Simulation summary

We ran r2SCAN meta-GGA on BeSnP2 [I-42d] and found that its r2SCAN high-frequency relative permittivity is 9.81. We ran r2SCAN meta-GGA on Sc2GeN [No. 194] and found that its average interband ε_2 from 800 to 2500 nm is 26.6, its average 700–1350 nm optical absorption per particle volume for a small spherical nanoparticle in water is 5.5 μm² per μm³ and its average 400–700 nm optical absorption per particle volume for a small spherical nanoparticle in water is 16.7 μm² per μm³.